First-principles data

According to LAK on r²SCAN geometries, an O atom (bonded to 2 Ga and 1 Zn; 3.60 Å from the defect) at interstitial H (charge -1; as a hydroxyl; nearest metals Ga at 2.5 Å, Ga at 2.6 Å, Zn at 2.6 Å, Ga at 2.8 Å and Zn at 2.9 Å) in amorphous InGaZnO4 (cooled at 270 K/ps) (remark: such values missed their lab check; a learned potential made the glass; it may ionize in a larger cell; metals trap two of the electrons, and in HSE06 such forms are almost never as stable as charge +1; the sign means little, as η is near 1) has a ¹⁷O quadrupolar coupling constant C_Q of 3.59 MHz.

At the r²SCAN ΔSCF on r²SCAN+rVV10 geometries level, a C atom (in C5H15N2Si; bonded to 3 H and N; one of 4 alike) of the adsorbed product of the step O-H* + SiMe2(NMe2)2 → O-SiMe(NMe2)2* + CH4 on silanol-terminated SiO2 (α-cristobalite, (101) face) with 4.9 single ≡Si–OH sites per nm² (adsorbate coverage of 0.61 per nm²) (remark: its lab check passed, but had no case like this; the product may have lower forms) shows a C 1s binding energy (referenced to the vacuum level of the adsorbate-free surface, calibrated to one measured line) of 291.10 eV.